Simulation summary

We ran r2SCAN on CsBiS2 [R3m] and found that its average electron effective mass is 0.26 m_0.
When Au2SiSe3 [Cc] is calculated with PBEsol (remark: doubtful), the average electron effective mass is 0.43 m_0.
We ran r2SCAN on ZnPb5Se6 [No. 12] (+3% uniaxial strain along [001], other dimensions held) (remark: doubtful) and found that its average electron effective mass is 0.20 m_0.
We ran PBEsol on Sn4MgSe5 [No. 87] (remark: doubtful: the gap is so narrow that the bands may be inverted) and found that its average electron effective mass is 0.16 m_0.
When InKSe2 [No. 122] is calculated with MS2, the average electron effective mass is 0.30 m_0.
We ran PBEsol on GaAl3Ca2Te8 [No. 5] (remark: doubtful: it relaxed to a cell whose proportions differ from the given one's by over 8%) and found that its average electron effective mass is 0.50 m_0.
When C6Cl4O2 [P21/c] (at 1.5 GPa) is calculated with r2SCAN+D3(BJ) (remark: doubtful), the average electron effective mass is 2.93 m_0.
We ran PBEsol on monoclinic nickel(II) tungstate (-1% biaxial strain in the (010) plane) and found that its average electron effective mass is 0.85 m_0.
When Sn2Mg3S4Se [R3m] is calculated with PBEsol, the average electron effective mass is 0.66 m_0.
When Zn5Hg2S5Se2 [No. 160] (+0.8% biaxial strain in the (0001) plane) is calculated with PBEsol, the average electron effective mass is 0.09 m_0.
When Ga3AlS4I4 [No. 8] is calculated with LDA (remark: doubtful), the average electron effective mass is 0.27 m_0.
When Fr2AsOF5 [No. 107] (at 1.5 GPa) is calculated with r2SCAN, the average electron effective mass is 0.67 m_0.
We ran r2SCAN on Ca2CdO3 [P-3m1] and found that its average electron effective mass is 0.41 m_0.
We ran HSE06+D3(BJ) on C5H6N2O5 [No. 2] (at 3 GPa) (remark: doubtful) and found that its average electron effective mass is 3.95 m_0.
When SbAlO3 [No. 160] is calculated with vdW-DF3-opt2, the average electron effective mass is 0.40 m_0.
We ran r2SCAN on Hg3CdS4 [No. 215] (on the lattice of MgHg3S4) (remark: doubtful: the gap is so narrow that the bands may be inverted) and found that its average electron effective mass is 0.03 m_0.
When AlIn2TeSe2 [No. 8] (-3% biaxial strain in the (001) plane, other dimensions held) is calculated with LDA (remark: doubtful), the average electron effective mass is 0.14 m_0.
We ran PBEsol on Mg2AsBiO6 [R3] (on the lattice of Mg2ScBiO6) and found that its average electron effective mass is 0.74 m_0.
When cubic perovskite barium metasilicate [No. 221] is calculated with HSE06, the average electron effective mass is 0.26 m_0.
When HfTe2I2 [No. 2] is calculated with r2SCAN+D3(BJ) (remark: doubtful), the average electron effective mass is 1.02 m_0.
When HgCsN3O6 [No. 146] is calculated with LDA, the average electron effective mass is 0.42 m_0.
We ran HISS+SOC on C4H20B4Br2N2O6 [No. 2] (at 3 GPa) (remark: doubtful) and found that its average electron effective mass is 7.44 m_0.
We ran HSE06 on Rb2KCs3O6 [No. 44] (+2.4% biaxial strain in the (001) plane, other dimensions held) and found that its average electron effective mass is 0.69 m_0.
When HgLi2SiSe4 [No. 31] is calculated with r2SCAN, the average electron effective mass is 0.22 m_0.
In experiments on unstrained SiC (α, P63mc), the electron mass is 0.6 m_e (averaged effective mass). We ran r2SCAN+D4 on 36H-SiC [P3m1] (+1.5% uniaxial strain along [0001]) and found that its average electron effective mass is 0.52 m_0.
We ran MS0 on MgC4O4 [I41/amd] and found that its average electron effective mass is 1.54 m_0.
We ran LAK on Fe2MgSr3O9 [No. 164] (-3% biaxial strain in the (0001) plane) and found that its average electron effective mass is 0.63 m_0.
We ran HISS on C6H10S2 [No. 14] (-1.5% biaxial strain in the (001) plane) and found that its average electron effective mass is 0.77 m_0.
When SnCa2Ba4GeTe8 [No. 12] is calculated with PBEsol, the average electron effective mass is 0.40 m_0.
We ran PBEsol on MgZn4Se4Te [Imm2] (-3.6% biaxial strain in the (001) plane) and found that its average electron effective mass is 0.11 m_0.
We ran r2SCAN+D3(BJ) on WSSe [No. 156] (+0.75% biaxial strain in the (0001) plane) and found that its average electron effective mass is 0.40 m_0.
We ran PBEsol on Ga4HgAs4S [No. 160] (remark: doubtful: the gap is so narrow that the bands may be inverted) and found that its average electron effective mass is 0.02 m_0.